| compound | symmetry | case | theory | result |
|---|---|---|---|---|
| Zr2Ta6Rh | Immm | - | r2SCAN | volume 18.3 Å³ per atom |
| In2AlBSb4 | Pmm2 | Si_B, 1-in-4 replacement | r2SCAN+D3(BJ) | substitution energy -0.96 eV |